First-principles data

- amorphous In-Ga-Zn-O (In:Ga:Zn = 2:2:1), O atom (neighbours Ga at 1.89 Å (which has 4 O), In at 2.13 Å (5 O), In at 2.27 Å (5 O), In at 2.32 Å (5 O)), quenched structure 7, no defects, broadening of 1 eV, energy axis shifted so the ZnO peak matches experiment: r2SCAN with half a core hole (remark: such values missed their lab check; a learned potential made the glass) onset of the O K-edge absorption (where the cross-section reaches 0.25 Mb) 531.85 eV, centroid of the O K-edge absorption (over 528 to 548 eV) 538.74 eV, peak energy of the O K-edge absorption (1st of 4 peaks) 534.2 eV, peak energy of the O K-edge absorption (2nd of 4 peaks) 537.8 eV, peak energy of the O K-edge absorption (3rd of 4 peaks) 540.0 eV, peak energy of the O K-edge absorption (4th of 4 peaks) 545.6 eV